According to r²SCAN, a neutral Ba-on-K antisite (Ba$_{\mathrm{K}}$) in K$_2$BaMnV$_2$O$_8$ (#164) (cell size N$_{atoms}$ = 28) has a net spin magnetization integrated over the cell of 11 Bohr magnetons and a largest atomic spin magnetic moment of 4.285 Bohr magnetons.